Calculated properties

compound; space group; method; remark; result
Al2GaH3K3Sb3; Cm, monoclinic; DFT-PBEsol; doubtful; direction-averaged hole mass mh (harmonic mean) 0.240 m_e
MgCdZn2TeS3; Cm; DFT-r2SCAN; -; "direction-averaged hole mass mh (harmonic mean) 0.419 m_e; largest normal-mode wavenumber at the simulation cell's Brillouin-zone center 328.0 cm⁻¹; ΔE_mix vs. P-42m MgCdZn2S4 and P-42m MgCdZn2Te4 44.51 meV per atom"
cadmium magnesium telluride Cd4MgTe5; R3m, rhombohedral; DFT-PBEsol; -; "direction-averaged hole mass mh (harmonic mean) 0.194 m_e; Hill-averaged shear modulus GH 13.58 GPa; VRH-averaged elastic modulus E 36.62 GPa; single-crystal elastic constant C11 62.41 GPa; single-crystal elastic constant C12 31.34 GPa"
As2SSc2Te5; R3m, rhombohedral; rVV10; -; direction-averaged hole mass mh (harmonic mean) 0.282 m_e
Ag2In2SeSTe2; C2; MS-PBEl; -; direction-averaged hole mass mh (harmonic mean) 0.132 m_e
CsMgAgTe2; I-4m2; DFT-PBEsol; -; "direction-averaged hole mass mh (harmonic mean) 0.420 m_e; Hill-averaged shear modulus GH 12.58 GPa; VRH-averaged elastic modulus E 31.94 GPa; single-crystal elastic constant C11 51.98 GPa; single-crystal elastic constant C12 9.75 GPa"
MgAs2O6; P-31m; DFT-r2SCAN; doubtful: two programs disagree under PBEsol; direction-averaged hole mass mh (harmonic mean) 3.060 m_e
AsBa4BrCl4; Cm, monoclinic; optB86b-vdW; doubtful; direction-averaged hole mass mh (harmonic mean) 0.859 m_e